Computed values

With r2SCAN+rVV10, we obtain for AgCuPS$_{4}$ [#82] (-1.5% biaxial strain in the (001) plane) a volume of 21.0 Å³ per atom.

Calculations on Ag$_{5}$AuIn$_{2}$ intermetallic [#139] with r2SCAN yield a volume of 18.4 Å³ per atom.

With rVV10, we obtain for HfSn3SSe7 [P3m1] (+1.2% biaxial strain in the (0001) plane) a volume of 26.7 Å³ per atom.

Calculations on ScZrRuPt intermetallic [#216] with r2SCAN yield a volume of 17.5 Å³ per atom.

Calculations on Si3Se4 [Pbam] (+1.6% uniaxial strain along [010]) with vdW-DF3-opt1 yield a volume of 21.1 Å³ per atom.

Calculations on ordered In$_{0.25}$Al$_{0.75}$N [#38] (-2.4% uniaxial strain along [100]) with r2SCAN yield a volume of 11.5 Å³ per atom.

Calculations on Zr3S3Se2Te [Cm] (+1.5% biaxial strain in the (001) plane) with r2SCAN+D3(BJ) yield a volume of 26.0 Å³ per atom.

With vdW-DF3-opt2, we obtain for AsSBr [#2] (at 2 GPa) a volume of 23.5 Å³ per atom.